{"compound": "magnesium orthosilicate (Mg₂SiO₄)", "space_group": "Fddd, #70", "system": "(001) facet, 13.5 Å film", "method": "SCAN+rVV10", "computed direct band gap [eV]": 4.018, "lab value": "bulk Mg2SiO4 (forsterite, Pnma): band gap = 8.8 eV (298 K, approximate value)"}
{"compound": "Hf₆AlAs₂", "space_group": "P-62m, #189", "system": "(10-10) facet, 6.3 Å film", "method": "TM", "density of states N(E) averaged over approximately EF ± 0.2 eV [states/eV per atom]": 1.171}
{"compound": "Co5Te6", "space_group": "R-3", "system": "(10-11) surface, 10.8 Å film", "method": "LDA", "remark": "doubtful: it includes the strain energy of another functional's geometry", "E_surf [J/m²]": 0.76}
{"compound": "Ba₂NbO₄", "space_group": "I4/mmm, #139", "system": "(001) facet, 6.6 Å film", "method": "r²SCAN", "E_surf [J/m²]": 0.45}